{"compound": "Pd2AgSn", "space_group": "P4/mmm", "system": "Au substituting for Pd (next to 8 Pd and 4 Sn), 1 in 16", "method": "r²SCAN", "substitution energy E_sub [eV]": 0.64}
{"compound": "hexagonal K3Bi", "space_group": "P63/mmc", "system": "(0001) surface, 5.4 Å film", "method": "HSE06", "mean nearest-neighbour (NN) spacing [Å]": 3.619, "vertical distance between the film's topmost and bottommost nuclei [Å]": 3.665, "minimum interatomic distance [Å]": 3.573}
{"compound": "NbVMn₂ (1 1 0)", "space_group": "P4/mmm", "system": "8.3 Å thick layer", "method": "vdW-DF2", "remark": "doubtful: the run may have ended in a false, metastable or unconverged electronic or spin state", "density of electronic states g(E) within roughly 0.2 eV on either side of the Fermi level [states/eV per atom]": 0.967, "spin polarization ratio near the Fermi energy [%]": -1.55, "largest local magnetic moment (spin contribution) [μ_B]": 0.091}
{"compound": "hafnon (HfSiO₄)", "system": "Cu_Hf defect, sublattice concentration 1/8", "method": "r²SCAN", "net μ_spin per cell [μ_B]": 3, "largest local magnetic moment (spin contribution) [μ_B]": 1.048}
{"compound": "ZrTaC", "space_group": "C2/m", "system": "(110) surface, 6.1 Å film", "method": "GGA-PBEsol", "density of electronic states g(E) within roughly 0.2 eV on either side of the Fermi level [states/eV per atom]": 0.944}
{"compound": "LaPdGeP (1 0 0)", "space_group": "P4/nmm", "system": "6.2 Å thick layer", "method": "GGA-PBEsol", "specific surface energy [J m⁻²]": 1.29}
{"compound": "MnCr₂Se₄", "space_group": "P1̄", "system": "Hᵢ⁰ defect, supercell of 28 atoms", "method": "PBEsol+DMFT", "long-time d-shell moment in the paramagnet (maximum over sites) [μ_B]": 4.557, "largest instantaneous d-electron local moment [μ_B]": 4.610}
{"compound": "γ2-Mn5Al8", "space_group": "R3m", "system": "Mg substituting for Mn (next to 6 Al and 6 Mn), 1 in 10", "method": "GGA-PBEsol", "remark": "doubtful", "substitution energy E_sub [eV]": 1.68}
{"compound": "NiO₂", "space_group": "P6₃mc", "system": "2D sheet, 4L", "method": "optPBE-vdW", "VBM depth below vacuum [eV]": 8.30}
{"compound": "ScCuGe", "space_group": "P-62m", "method": "vdW-DF3-opt2", "density of electronic states g(E) within roughly 0.4 eV on either side of the Fermi level [states/eV per atom]": 0.231}
{"compound": "BaSrNCl", "space_group": "R3m", "system": "(11-20) surface, 7.9 Å film", "method": "r²SCAN+D4+SOC", "specific surface energy [J m⁻²]": 0.63}
{"compound": "LaRhNiAl₂", "space_group": "P4/nmm", "method": "GGA-PBEsol", "mean atomic volume [Å3/atom]": 17.7}
{"compound": "rhombohedral Ni₃Se₂ (101̄0)", "system": "8.6 Å thick layer", "method": "GGA-PBEsol", "specific surface energy [J m⁻²]": 1.05}
{"compound": "CdHgZn2Te4", "space_group": "Pmm2", "system": "Mg substituting for Zn, 1 in 8", "method": "DD-r²SCANH", "calculated width of the largest electronic gap close to EF [eV]": 1.552, "calculated occupied-unoccupied gap [eV]": 1.552}
{"compound": "Fe2Co5Pt", "space_group": "R3m", "system": "Al substituting for Co (next to 6 Co and 6 Fe), 20% Al", "method": "PBEsol+DMFT", "long-time d-shell moment in the paramagnet (maximum over sites) [μ_B]": 1.263, "largest instantaneous d-electron local moment [μ_B]": 2.123}
{"compound": "BaLa2RuO6", "space_group": "R-3", "system": "Eu substituting for La, 1 in 8", "method": "SevenNet-0 (machine-learned potential)", "substitution energy E_sub [eV]": 1.27}
{"compound": "Mg₂SnSiAs₄", "space_group": "I4̄", "method": "mTASK", "directional harmonic mean hole mass ⟨1/mh*⟩⁻¹ [m₀]": 0.388}
{"compound": "La₄Pt₂AuPb", "space_group": "Pmm2", "method": "HSE06", "remark": "doubtful: it includes the strain energy of another functional's geometry", "E_mix (ref. La₄Au₃Pb and La₄Pt₃Pb, both Pmm2) [meV atom⁻¹]": 13.82}
{"compound": "Zn₃GeSb₄", "space_group": "I4̄2m", "system": "Znᵢ⁰ defect, pure-element reservoirs, 32-atom supercell", "method": "GGA-PBEsol", "formation enthalpy [eV]": -0.19}
{"compound": "TiPtGe₂ (0 1 0)", "space_group": "Pmc2₁", "system": "12.9 Å thick layer", "method": "LDA", "remark": "doubtful: it includes the strain energy of another functional's geometry", "specific surface energy [J m⁻²]": 1.67}
{"compound": "zircon (ZrSiO₄)", "system": "As_O defect, sublattice concentration 1/32", "method": "MS0", "net μ_spin per cell [μ_B]": 1, "largest local magnetic moment (spin contribution) [μ_B]": 0.388}
{"compound": "ZrCu₂Ga (1 1 0)", "space_group": "Fm3̄m", "system": "4.3 Å thick layer", "method": "HISS", "WF [eV]": 4.09}
{"compound": "PdAg₃ (101̄0)", "space_group": "P6₃/mmc", "system": "9.8 Å thick layer", "method": "HISS", "calculated Eg [eV]": 0.00}
{"compound": "chalcopyrite CuTlS2", "space_group": "I-42d", "system": "neutral Tl-on-S antisite, 32-atom cell, from the pure elements", "method": "r²SCAN", "formation enthalpy [eV]": 0.93}
{"compound": "Mn5FeC2", "space_group": "Pmn21", "method": "GGA-PBEsol", "mean bond length at the Fe site for 2-fold coordination [Å]": 1.930}
{"compound": "ZrTiSn₂S₈", "space_group": "P2/m", "system": "Te_S defect (next to 2 Sn and 1 Zr), sublattice concentration 1/16", "method": "HSE06+D3(BJ)", "substitution energy E_sub [eV]": 1.14}
{"compound": "Cu₂HfS₂Se", "space_group": "P1̄", "system": "Br_Se defect, sublattice concentration 1/4", "method": "LDA", "remark": "doubtful: it includes the strain energy of another functional's geometry", "substitution energy E_sub [eV]": 0.72}
{"compound": "Fe₂NiB", "space_group": "Pnma", "method": "r²SCAN-L", "magnetic moment [μ_B/atom]": 1.11}
{"compound": "Sr₂LaTe₃ (112̄0)", "space_group": "P3̄m1", "system": "9.2 Å thick layer", "method": "r²SCAN", "specific surface energy [J m⁻²]": 0.68}
{"compound": "GeNO₂", "space_group": "Pm", "system": "v_N⁰ defect (site 1 of 2), pure-element reservoirs, 32-atom supercell", "method": "LDA", "remark": "doubtful: it includes the strain energy of another functional's geometry", "formation enthalpy [eV]": 5.70}
{"compound": "In₂BAs₃", "space_group": "P3m1", "system": "Cd_In defect (site 4 of 4), sublattice concentration 1/16", "method": "HSE06", "remark": "doubtful: a hybrid seldom loses a moment, so this one has probably kept a false state from its start", "calculated occupied-unoccupied gap [eV]": 0.000, "net μ_spin per cell [μ_B]": 0.011, "largest local magnetic moment (spin contribution) [μ_B]": 0.002}
{"compound": "La₂Rh₂Pd (1 0 0)", "space_group": "P4/mbm", "system": "11.0 Å thick layer", "method": "HSE06", "WF [eV]": 2.87}